Ca2PI(10-14) on cubic CdS(110) / r2SCAN+rVV10 / work of separation per unit area: 0.864 J m-2 / shortest interfacial contact distance: 2.62 Å / interface dipole potential: -1.65 eV
ZnGeAs2(100) on Ba2HfS4(001) / r2SCAN+rVV10 / work of separation per unit area: 0.575 J m-2 / shortest interfacial contact distance: 2.26 Å / interface dipole potential: 1.59 eV
Pt5Se4(001) on Mo3Al2C(110) / r2SCAN+rVV10 / work of separation per unit area: 2.57 J m-2 / shortest interfacial contact distance: 2.45 Å / Φ(film) − Φ(substrate): 1.25 eV
WSe2(0001) on MoSe2(0001), lattice match 2 / r2SCAN+rVV10 / work of separation per unit area: 0.319 J m-2 / shortest interfacial contact distance: 3.51 Å / interface dipole potential: -0.0289 eV
VNi3(001) on Mo2C(111) / r2SCAN+rVV10 / work of separation per unit area: 4.82 J m-2 / shortest interfacial contact distance: 1.95 Å / Φ(film) − Φ(substrate): 0.692 eV
YbIn(111) on Cu3Al(100) / r2SCAN+rVV10 / work of separation per unit area: 2.29 J m-2 / shortest interfacial contact distance: 2.62 Å / Φ(film) − Φ(substrate): -0.560 eV
6H SiC(0001)A on ZnGa2O4(111), lattice match 2 / r2SCAN+rVV10 / work of separation per unit area: 6.40 J m-2 / shortest interfacial contact distance: 1.71 Å
TaNi2(001) on ScPd3(100) / r2SCAN+rVV10 / work of separation per unit area: 3.82 J m-2 / shortest interfacial contact distance: 2.36 Å / Φ(film) − Φ(substrate): 0.452 eV
Ca(111) on Ti(0001) / r2SCAN+rVV10 / work of separation per unit area: 2.22 J m-2 / shortest interfacial contact distance: 3.01 Å / Φ(film) − Φ(substrate): -1.51 eV
CoSi(111) on MnPS3(001) / r2SCAN+rVV10 (remark: this method failed a lab check: work of separation) / work of separation per unit area: 1.66 J m-2
Rb2HgO2(110) on GeSe(100) / r2SCAN+rVV10 / work of separation per unit area: 0.455 J m-2 / shortest interfacial contact distance: 1.98 Å / interface dipole potential: -2.49 eV
Mg(10-11) on InGaP2(100) [zincblende (110)] / r2SCAN+rVV10 (remark: this method failed a lab check: work of separation) / work of separation per unit area: 1.36 J m-2